At the evGW0@r²SCAN level, hexagonal LiBaP [P6₃/mmc, hexagonal] shows a calculated band gap of 1.84 eV.
According to DFT-HSE06, hexagonal Rb₂NaP [P6₃/mmc, hexagonal] (under biaxial strain of -1.5% in the (0001) plane) has a volume of 33.9 Å³ per atom.
At the DFT (LDA) level, orthorhombic GaAl₂B₂N₅ [Imm2, orthorhombic] (under an applied pressure of 8 GPa) shows a calculated band gap of 2.72 eV.
At the DFT (LDA) level, tetragonal TiNbNi [I4mm, tetragonal] shows a volume of 14.3 Å³ per atom.
At the PET-OMAD-S (machine-learned potential) level, tetragonal Sb₂Te [P4/nmm, tetragonal] (remark: doubtful: it includes the strain energy of another functional's geometry) shows an energy of formation of 0.15 eV per atom.
At the optB88-vdW level, tetragonal KGaF₄ (potassium tetrafluorogallate) [P4/mmm, tetragonal] shows a calculated smallest direct gap of 5.770 eV.
At the DFT-r2SCAN level, VRhSn [F-43m] shows a shear modulus (Hill average) of 50.99 GPa, a Young's modulus (Hill average) of 138.5 GPa, an elastic constant C11 of 230.3 GPa, an elastic constant C12 of 128.4 GPa and an elastic constant C44 of 51.04 GPa.
At the MACE-MPA-0 (machine-learned potential) level, B5N2As2Sb [R3m] shows a volume of 11.7 Å³ per atom.
According to PET-OMAD-S (machine-learned potential), Al3NPAs [P3m1] (+1% biaxial strain in the (11-20) plane, other dimensions held) has an energy relative to the unstrained cell of 2.502 meV/atom and a mean in-plane stress, positive in tension of 2.167 GPa.
At the PET-OMAD-S (machine-learned potential) level, AuInTe2 [I-42d] shows a volume of 32.9 Å³ per atom.
According to Stillinger-Weber (force field), tetragonal Cd₅S₃Se₂ [I-4m2, tetragonal] (uniaxially strained by +1% along [001]) has an energy relative to the unstrained cell of 0.630 meV/atom and a uniaxial stress, positive in tension of 0.781 GPa.
At the DFT-PBEsol level, cubic SrLaCdIn [F-43m, cubic] shows a resistivity at 300 K of 50.9 μΩ cm.
At the r²SCAN+rVV10 level, hexagonal YZr₂B₆ [P6/mmm, hexagonal] shows a volume of 10.8 Å³ per atom.
At the DFT-HSE06 level, cubic Cs₂SrZnBr₆ [Fm-3m, cubic] shows a density of 4.159 g/cm³, a mean distance to the nearest neighbour of 2.944 Å, a lattice constant a of 11.28 Å and a mean distance from the Zn site to its 6 nearest neighbours of 2.637 Å.
At the DFT-r2SCAN level, orthorhombic Ga₂AlP₂As [Imm2, orthorhombic] (under biaxial strain of +1% in the (010) plane) shows a longest distance from As to its first shell of neighbours of 2.457 Å and a strain normal to the (010) plane of -0.512 %.
According to DFT-r2SCAN, monoclinic Sc₂ZnSnN₄ [Pm, monoclinic] has a volume of 14.0 Å³ per atom.
According to SevenNet-l3i5 (machine-learned potential), rhombohedral LaInF₆ [R-3, rhombohedral] has a shear modulus (Hill average) of 15.37 GPa, a Young's modulus (Hill average) of 40.00 GPa, an elastic constant C11 of 55.48 GPa, an elastic constant C12 of 12.92 GPa, an elastic constant C13 of 29.78 GPa and an elastic constant C33 of 48.90 GPa.
At the rMS-RPBEl level, orthorhombic BeCdSeTe [Pmm2, orthorhombic] shows a volume of 25.9 Å³ per atom.
According to PET-MAD-S 1.6 (machine-learned potential), KRbGeAs2 [Ima2] has a shear modulus (Hill average) of 10.04 GPa, a Young's modulus (Hill average) of 25.95 GPa, a highest zone-centre vibration of the computed cell of 270.9 cm⁻¹, an energy of mixing from Rb2GeAs2 and K2GeAs2 in the Ibam structure of 3.002 meV/atom, a Poisson's ratio (Hill average) of 0.293 and a longitudinal speed of sound in a polycrystal of 3.110 km/s.
At the PBEsol+DMFT level, Rb3RhH6 [Fm-3m] (-2.4% uniaxial strain along [110], other dimensions held) shows a largest lasting moment of a d shell in the paramagnet of 0.000 μB and a largest instantaneous moment of a d shell of 1.054 μB.
At the r²SCAN+D3(BJ) level, trigonal HfPt₄Se₉Te [P3m1, trigonal] (under biaxial strain of +0.8% in the (0001) plane) shows a volume of 22.4 Å³ per atom.
At the DFT (LDA) level, monoclinic SnSi₄Ge₂C [Cm, monoclinic] (under biaxial strain of -4.5% in the (001) plane) (remark: without LO-TO splitting) shows a top optical phonon of 782 cm⁻¹.
Measurements on unstrained ZnSe (F-43m) find a band gap of 2.6 eV (0 K). At the r²SCANh level, ZnSe [P3m1] (+3% biaxial strain in the (0001) plane, other dimensions held) shows a calculated band gap of 2.16 eV.
At the BEEF-vdW level, tetragonal Na₂MoOF₅ [I4mm, tetragonal] (remark: doubtful) shows a mean electron mass of 6.93 electron masses.